At the rev-vdW-DF2//r2SCAN+rVV10 level, the reaction La-O-H* + SiH(NMe2)3 → La-O-SiH(NMe2)2* + HNMe2 (next cycle's ligand exchange; following O-H* + LaCp3 → O-La(C5H5)2* + CpH and then O-La(C5H5)2* + H2O → O-La(C5H5)(OH)* + CpH and then O-La(C5H5)(OH)* + H2O → O-La(OH)2* + CpH; the grafted La is bonded to two O and two OH of the surface) on α-cristobalite SiO2(101) with a single-silanol density of 4.9 nm⁻² (cell area 1.63 nm²) (remark: not checked against measurements; the reference surface relaxed to a lower form; the starting fragment isn't quite the equation's) shows an E(pre-reaction complex) − E(surface) − E(gas-phase reactant) of -1.34 eV and an E_rxn (non-interacting reactants to non-interacting products) of -0.87 eV.